DFT results

Calculations on the CH2NH* → CH2* + NH* reaction on nickel-terminated δ-Ni2Si(100) (axes b < a < c) with RPBE//rev-vdW-DF2 (remark: not checked against measurements) yield a reaction energy (each species adsorbed separately) of 0.25 eV. Calculations on the gas-phase reaction SiI3N(C(CH3)(NCH3))(CH3) → CH3NC(CH3)NCH2 + SiHI3 with PBE0-D3(BJ) (remark: the same calculation in ωB97M-V missed its lab check on main-group barriers) yield an activation enthalpy at 298 K (one step) of 231.8 kJ/mol and an activation entropy at 298 K and 1 bar (one step) of -14 J/(mol K).